Calculated properties

At the r²SCAN level, the 121Sb nuclear gamma resonance (NGR) spectrum of monoclinic NiZn2SbO6 (space group P21/m, monoclinic) shows an isomer shift against InSb (Sb) of 7.62 mm/s, a quadrupole coupling (Sb) of -6.90 mm/s, a field gradient Vzz (Sb) of 15.7 ×10²¹ V/m² and a field gradient's asymmetry (Sb) of 0.55.

According to r²SCAN, the 121Sb nuclear gamma resonance (NGR) spectrum of monoclinic TlSbF4 (space group P21/c, monoclinic) has an isomer shift against InSb (Sb) of -6.41 mm/s, a quadrupole coupling (Sb) of 14.48 mm/s, a field gradient Vzz (Sb) of -33.0 ×10²¹ V/m² and a field gradient's asymmetry (Sb) of 0.14.

At the r²SCAN level, the 121Sb nuclear gamma resonance (NGR) spectrum of monoclinic AgSb (space group C2/m, monoclinic) shows an isomer shift against InSb (Sb) of -2.06 mm/s, a quadrupole coupling (Sb) of 5.84 mm/s, a field gradient Vzz (Sb) of -13.3 ×10²¹ V/m² and a field gradient's asymmetry (Sb) of 0.23.

At the r²SCAN level, the 121Sb nuclear gamma resonance (NGR) spectrum of orthorhombic TiCdYbSbO7 (space group Imma, orthorhombic) shows an isomer shift against InSb (Sb) of 8.41 mm/s, a quadrupole coupling (Sb) of -3.21 mm/s, a field gradient Vzz (Sb) of 7.31 ×10²¹ V/m² and a field gradient's asymmetry (Sb) of 0.75.

According to r2SCAN+rVV10, the 121Sb nuclear gamma resonance (NGR) spectrum of cubic CuCs2SbCl6 has an isomer shift against InSb (Sb) of -9.96 mm/s and a quadrupole coupling (Sb) of 0.00 mm/s.

According to r2SCAN+rVV10, the 121Sb nuclear gamma resonance (NGR) spectrum of rhombohedral BiY8Sb3Te4 (space group R-3m, rhombohedral) has an isomer shift against InSb (Sb) of 1.72 mm/s, a quadrupole coupling (Sb) of -0.66 mm/s, a field gradient Vzz (Sb) of 1.51 ×10²¹ V/m² and a field gradient's asymmetry (Sb) of 0.10.

At the r²SCAN level, the 121Sb nuclear gamma resonance (NGR) spectrum of hexagonal Ru3Sc3SiSb2 (space group P-62m, hexagonal) shows an isomer shift against InSb (Sb) of 2.32 mm/s, a quadrupole coupling (Sb) of 4.00 mm/s, a field gradient Vzz (Sb) of -9.13 ×10²¹ V/m² and a field gradient's asymmetry (Sb) of 0.00.

According to r²SCAN, the 121Sb nuclear gamma resonance (NGR) spectrum of hexagonal Mg2SbN (space group P63/mmc, hexagonal) has an isomer shift against InSb (Sb) of -2.12 mm/s, a quadrupole coupling (Sb) of 22.99 mm/s, a field gradient Vzz (Sb) of -52.4 ×10²¹ V/m² and a field gradient's asymmetry (Sb) of 0.00.

According to r²SCAN, the 121Sb nuclear gamma resonance (NGR) spectrum of orthorhombic Li5SbS4Cl2 (space group Amm2, orthorhombic) has an isomer shift against InSb (Sb) of 2.58 mm/s, a quadrupole coupling (Sb) of 0.29 mm/s, a field gradient Vzz (Sb) of -0.67 ×10²¹ V/m² and a field gradient's asymmetry (Sb) of 0.94.

According to r2SCAN+rVV10, the 121Sb nuclear gamma resonance (NGR) spectrum of monoclinic CrSbS4 (space group C2/m, monoclinic) has an isomer shift against InSb (Sb) of 1.77 mm/s, a quadrupole coupling (Sb) of 3.23 mm/s, a field gradient Vzz (Sb) of -7.36 ×10²¹ V/m² and a field gradient's asymmetry (Sb) of 0.22.

According to r²SCAN, the 121Sb Mössbauer spectrum of Ag14ZnSb (space group Amm2) has an isomer shift against InSb (Sb) of -1.65 mm/s and a quadrupole coupling (Sb) of 0.81 mm/s.

At the r2SCAN+rVV10 level, the 121Sb nuclear gamma resonance (NGR) spectrum of orthorhombic Ba3Sb2O (space group Cmcm, orthorhombic) shows an isomer shift against InSb (Sb) of 0.55 mm/s, a quadrupole coupling (Sb) of -18.88 mm/s, a field gradient Vzz (Sb) of 43.1 ×10²¹ V/m² and a field gradient's asymmetry (Sb) of 0.09.

According to r²SCAN, the 121Sb nuclear gamma resonance (NGR) spectrum of orthorhombic Ni9La2Sb (space group Cmmm, orthorhombic) has an isomer shift against InSb (Sb) of 2.91 mm/s, a quadrupole coupling (Sb) of 2.27 mm/s, a field gradient Vzz (Sb) of -5.18 ×10²¹ V/m² and a field gradient's asymmetry (Sb) of 0.88.

At the r²SCAN level, the 121Sb nuclear gamma resonance (NGR) spectrum of tetragonal Ti3Sb (space group I4/mcm, tetragonal) shows an isomer shift against InSb (Sb) of 2.08 mm/s, a quadrupole coupling (Sb) of 5.55 mm/s, a field gradient Vzz (Sb) of -12.7 ×10²¹ V/m² and a field gradient's asymmetry (Sb) of 0.88.

According to r²SCAN, the 121Sb nuclear gamma resonance (NGR) spectrum of orthorhombic InCm2SbO7 (space group Imma, orthorhombic) has an isomer shift against InSb (Sb) of 7.88 mm/s, a quadrupole coupling (Sb) of -5.18 mm/s, a field gradient Vzz (Sb) of 11.8 ×10²¹ V/m² and a field gradient's asymmetry (Sb) of 0.33.

According to r²SCAN, the 121Sb nuclear gamma resonance (NGR) spectrum of hexagonal CuEuSb (space group P63/mmc, hexagonal) has an isomer shift against InSb (Sb) of 2.08 mm/s, a quadrupole coupling (Sb) of 3.39 mm/s, a field gradient Vzz (Sb) of -7.74 ×10²¹ V/m² and a field gradient's asymmetry (Sb) of 0.00.